Simulation summary

DFT-HSE06 gives NbNiSi2 (P4/nmm, #129) a magnetic moment of 0.18 μB/atom.

DFT-PBEsol gives SrMgZnGa2 (I-4m2, #119) (under 1 GPa pressure) (remark: without LO-TO splitting) a highest phonon wavenumber at q = 0 (without LO–TO splitting) of 255 cm⁻¹.

DFT-PBEsol gives Zn2Ga2Sn2Bi5Sb (C2, #5) an average volume per atom of 32.8 Å³/atom.

DFT-r2SCAN gives TiZrBi (I4/mmm, #139) an E_f of -0.23 eV atom⁻¹.

HSE03 predicts that thallium arsenic selenide (R3m, #160) (under 1 GPa pressure) has a frequency of the lowest Γ-point optical mode (negative values denote imaginary frequencies) of 16.82 cm⁻¹.

DFT-HSE06 gives Cd2Hg2ZnS5 (R3m, #160) a calculated energy band gap of 1.16 eV.

WC gives WNb2Al (P4/mmm, #123) a D(E) averaged from about 0.2 eV below to about 0.2 eV above EF of 0.739 states/eV per atom and an avg. Fermi velocity vF of 3.103 10⁵ m/s.

DFT-HSE06 gives 4H hexagonal silver (biaxially strained by +1% in the (0001) plane) a frequency of the lowest Γ-point optical mode (negative values denote imaginary frequencies) of 45.83 cm⁻¹.

DFT-HSE06 gives CsGaSe2 (C2) a calculated smallest direct gap of 3.451 eV.

DFT-r2SCAN predicts that LaRuNiP2 (I-4m2, #119) has an E_f of -1.05 eV atom⁻¹.

BEEF-vdW predicts that VAg4 (Fmmm, #69) has an average volume per atom of 17.4 Å³/atom.

DFT-HSE06 predicts that ZrPdAl2 (Cmcm) has a D(E) averaged from about 0.2 eV below to about 0.2 eV above EF of 0.319 states/eV per atom.

DFT-r2SCAN predicts that CsPdH3 (P63/mmc, #194) has a frequency of the lowest Γ-point optical mode (negative values denote imaginary frequencies) of -312.9 cm⁻¹.

DFT (LDA) gives AgInC4N4 (P-43m, #215) (under 1.5 GPa pressure) a static dielectric constant κ of 3.1.

r2SCAN0 predicts that AlBAs2 (P-4m2) has an average volume per atom of 17.7 Å³/atom.

DFT-HSE06 predicts that Hg2Zn4TeSSe4 (C2, #5) ([100]–[010] shear strain: +3.6%) (remark: without LO-TO splitting) has a highest phonon wavenumber at q = 0 (without LO–TO splitting) of 285 cm⁻¹.

DFT-PBEsol predicts that PbSi5C6 (Pmm2, #25) has a K0 of 197 GPa.

v2-sregTM gives Mg3Rh2Cu (Cmmm) a D(E) averaged from about 0.2 eV below to about 0.2 eV above EF of 0.224 states/eV per atom.

HSE12s predicts that vanadium monosulfide (Cm, #8) (remark: doubtful: a missing or small moment may come from starting with too little spin, or none) has a calculated energy band gap of 0.00 eV.

PET-MAD-S 1.6 (machine-learned potential) predicts that HgCd3S2Se2 (R3m, #160) has an average volume per atom of 21.8 Å³/atom.

DFT-PBEsol predicts that NbRh7 (Fm-3m) has a D(E) averaged from about 0.2 eV below to about 0.2 eV above EF of 0.980 states/eV per atom, a shear modulus (VRH average) of 161.7 GPa, a Young's modulus (Voigt–Reuss–Hill average) of 408.2 GPa, a C11 of 444.2 GPa, a C12 of 207.9 GPa and a C44 of 199.4 GPa.

PET-OMat-S (machine-learned potential) predicts that Ga3Al2P3Sb2 (Imm2, #44) (biaxially strained by -1% in the (001) plane) has a frequency of the lowest Γ-point optical mode (negative values denote imaginary frequencies) of 48.16 cm⁻¹.

rVV10 predicts that Al4Se3S3 (Cm) (+1% uniaxial strain along [001]) has an average volume per atom of 22.0 Å³/atom.

rSCAN predicts that MoTa3 (Immm, #71) (under 8 GPa pressure) has an average volume per atom of 16.8 Å³/atom.